Computed values

CrCoPt6 in #99, (001) biaxial strain, ε = -1% by r²SCAN+rVV10 => density of states within about 0.4 eV of the Fermi level 0.984 states/eV per atom, largest spin moment on one atom 3.220 μB
NaPbLaBr6 in #143 by MACE-MPA-0 (machine-learned potential) => bulk modulus 29 GPa
In3GaTa4O16 in C2, on the lattice of In3GaV4O16 by WC => calculated band gap 4.0 eV
Cu2ZnGeTe4 in #121 by DFT (r2SCAN) => volume 27 Å³ per atom